{"formula": "Cd2ZnBeTe4 (cadmium zinc beryllium telluride)", "sg": "I-42m", "xc": "DFT-r2SCAN", "formation energy [eV per atom]": -0.51}
{"formula": "Ta2N (tantalum nitride)", "sg": "P-3m1", "case": "NSP calculation", "experiment": "Ta2N (phase not stated): formation enthalpy = -0.9359 eV/atom (298 K)", "xc": "DFT-r2SCAN", "formation energy [eV per atom]": -0.91}
{"formula": "BaNb2O6 (barium niobium oxide)", "sg": "C2/m", "xc": "DFT-r2SCAN", "formation energy [eV per atom]": -3.08}
{"formula": "Ba8Al10O5(BO3)12", "sg": "P-1", "xc": "DFT-r2SCAN", "formation energy [eV per atom]": -3.08}
{"formula": "ScTe2 (scandium telluride)", "sg": "P-3m1", "xc": "r²SCAN+D4", "formation energy [eV per atom]": -1.04}
{"formula": "YMnGe (yttrium manganese germanide)", "sg": "Pnma", "xc": "DFT-r2SCAN", "formation energy [eV per atom]": -0.70}
{"formula": "LaBiW2O9 (lanthanum bismuth tungsten oxide)", "sg": "C2/c", "xc": "DFT-r2SCAN", "formation energy [eV per atom]": -2.48}
{"formula": "Hf3AgB4Bi2", "sg": "P-6m2", "xc": "DFT-PBEsol", "formation energy [eV per atom]": -0.59}